compound, symmetry, case, method, result
CdPbI4, "P3m1, #156", -, PBE+D3(BJ), length of lattice vector a 4.368 Å; unit-cell parameter c 13.96 Å; ρ 5.957 g/cm^3; average nearest-neighbour interatomic distance 3.121 Å; shortest Pb–neighbor distance in the first coordination shell 3.215 Å; maximum distance from Pb to its first-shell neighbors 3.216 Å
ordered W0.5Mo0.5O3, "P4/n, #85", under biaxial strain of -1.2% in the (001) plane, PBEsol, length of lattice vector a 5.126 Å; unit-cell parameter c 8.030 Å; ρ 5.916 g/cm^3; average nearest-neighbour interatomic distance 1.802 Å; shortest O–neighbor distance in the first coordination shell 1.710 Å; maximum distance from O to its first-shell neighbors 1.894 Å